double perovskite Ba2YBiO6 (Fm-3m), (111)-oriented surface, terminated by half a plane of Bi, with BaO3 beneath, from the bulk band edges | HSE06 | ionization energy: 5.4 eV
BaSbSe2F (P-1), (012)-oriented surface, terminated by SbSe (out of SbSe2), with Se (out of SbSe2) and Ba beneath, from the bulk band edges | HSE06 | ionization energy: 5.5 eV
Cs2GeSe3 (C2/m), (001)-oriented surface, terminated by half a plane of Se, with CsGe beneath, from the bulk band edges | r2SCAN+rVV10 | ionization energy: 5.3 eV
monostrontium ruthenate (Cm), (110)-oriented surface, Sr-terminated, with O and Sr beneath, from the bulk band edges | HSE06 | ionization energy: 3.3 eV
Rb2CuBr3 (Pnma), (013)-oriented surface, Cu-terminated, with Rb beneath, from the bulk band edges | HSE06 | ionization energy: 5.1 eV
BaSrSnSe4 (Ama2), (100)-oriented surface, terminated by half a plane of Ba, with Se beneath, from the bulk band edges | r2SCAN+rVV10 | ionization energy: 4.8 eV
ZnPdF6 (R-3), (10-11)-oriented surface, terminated by half a plane of Zn, with F beneath, from the bulk band edges | HSE06 | ionization energy: 11.3 eV
delafossite AgRhO2 (R-3m), (0001)-oriented surface, O-terminated, with Rh beneath, from the bulk band edges | HSE06 | ionization energy: 8.2 eV
BaGa2Sb2 (Pnma), (100)-oriented surface, GaSb-terminated, with Sb beneath, from the bulk band edges | r2SCAN+rVV10 | ionization energy: 4.6 eV
Ba4RhO6 (R-3c), (10-11) surface, ending in Ba over 2 O, from the bulk band edges | r2SCAN | ionization energy: 3.1 eV
SrHfO3 (Cmcm), (010) surface, ending in O over Hf2O2, from the bulk band edges | HSE06 | ionization energy: 6.6 eV
magnesium wolframate (P2/c), (001)-oriented surface, O-terminated, with O and MgW beneath, from the bulk band edges | r2SCAN | ionization energy: 7.9 eV
Zr2N2S (P-3m1), (0001) surface, ending in half a plane of S over Zr, from the bulk band edges | HSE06 | ionization energy: 6.7 eV
AuIn5Te8 (C2), (001)-oriented surface, InTe2-terminated, with Te beneath, from the bulk band edges | HSE06 | ionization energy: 5.0 eV
orthorhombic inverse perovskite Ca3SiO (Pnma), (010)-oriented surface, terminated by half a plane of Ca, with O beneath, from the bulk band edges | r2SCAN (remark: The ionisation energy lies outside the usual range, so it may be wrong) | ionization energy: 1.6 eV
Cu2Nb8O21 (C2/m), (110)-oriented surface, O-terminated, with O and CuNb beneath, from the bulk band edges | HSE06 | ionization energy: 6.5 eV
CuAlGeS4 (I-4), (001) surface, ending in half a plane of Ge over 2 S, from the bulk band edges | HSE06 | ionization energy: 6.2 eV
Ca3Al2TiO8 (P21), (001) surface, ending in Ca2O2 over 2 O, from the bulk band edges | r2SCAN | ionization energy: 4.7 eV
rossite CaV2O6·4H2O, (011)-oriented surface, H-terminated, with H (out of OH), OH2 (out of O2H2), O (out of O2H2), H, O (out of OH), OH and Ca beneath, from the bulk band edges | r2SCAN | ionization energy: 6.1 eV
KNbS2 (P6_3/mmc), (10-10)-oriented surface, S-terminated, with KNb beneath, from the bulk band edges | r2SCAN | ionization energy: 3.1 eV
CoCrF5 (Immm), (010)-oriented surface, F-terminated, with CoCrF3 beneath, from the bulk band edges | r2SCAN+U | ionization energy: 7.3 eV
Ru2CrGe (Fm-3m), (111)-oriented surface, Ge-terminated, with Ru beneath, from the bulk band edges | r2SCAN | ionization energy: 4.6 eV
Ca3GeO (Pnma), (100)-oriented surface, Ca-terminated, with CaGeO beneath, from the bulk band edges | HSE06 (remark: The ionisation energy lies outside the usual range, so it may be wrong) | ionization energy: 1.8 eV
Y3AgO6 (P-1), (1-10) surface, ending in O over O and O, from the bulk band edges | HSE06 | ionization energy: 7.2 eV
NaCr3O8 (C2/m), (10-1) surface, ending in 2 O over 2 O and Cr, from the bulk band edges | HSE06 | ionization energy: 8.4 eV
BaLaCuTe3 (Pnma), (101) surface, ending in Cu over Te and Te, from the bulk band edges | r2SCAN+rVV10 | ionization energy: 5.3 eV
BiMnVO5 (P-1), (100)-oriented surface, BiO-terminated, with O beneath, from the bulk band edges | HSE06 | ionization energy: 5.6 eV
thorium titanate (C2/c), (31-1)-oriented surface, terminated by 2 O, with O beneath, from the bulk band edges | HSE06 | ionization energy: 7.8 eV
strontium nitride fluoride (Fd-3m), (210)-oriented surface, Sr-terminated, with Sr2N2F2 beneath, from the bulk band edges | r2SCAN | ionization energy: 2.4 eV
half-Heusler YNiBi, (110)-oriented surface, YNiBi-terminated, with YNiBi beneath, from the bulk band edges | HSE06 | ionization energy: 3.6 eV
Ba3MgNb2O9 (P-3m1), (0001) surface, ending in half a plane of Mg over BaO3, from the bulk band edges | r2SCAN | ionization energy: 4.1 eV
LiSr4B3N6 (Im-3m), (100)-oriented surface, terminated by half a plane of Sr, with N beneath, from the bulk band edges | HSE06 (remark: The ionisation energy lies outside the usual range, so it may be wrong) | ionization energy: 2.0 eV